Simulation summary

PtFe3P8 (P2/m, monoclinic) by r2SCAN → Fe–P nearest-neighbor distance 2.19 Å, NN P–P separation 2.21 Å, Pt–P nearest-neighbor distance 2.40 Å
In2Ta3Cl9 (C2/m) by r2SCAN+rVV10 shifted to the HSE06 gap → static index of refraction (electronic only) 2.50, ε_∞ 6.25, refractive index at 589 nm 2.87, long-wavelength Δn 0.016, Δn at 589 nm 0.653, E_onset (direct absorption, α = 1/μm) 1.82 eV
BaPbSn2Se4 (P2/m) by r2SCAN+rVV10 shifted to the HSE06 gap → calculated absorption onset energy minus bandgap 0.26 eV, E_onset (direct absorption, α = 10/μm) 1.71 eV, direct-transition absorption coefficient α(589 nm) 29 per μm, theoretical maximum power conversion efficiency of a 0.5 μm thick solar cell from direct absorption 21.0 %
Co5Mn2Ti (I4/mmm, tetragonal) by r2SCAN → free-carrier plasma energy without interband screening 3.30 eV, minimum unscreened plasma energy over polarizations 2.09 eV, lowest plasmon energy 15.34 eV, solar-weighted absorptance of an optically thick sample 42 %, T_lum (film thickness 10 nm) 20 %, spectral width of the hyperbolic regime 0.00 eV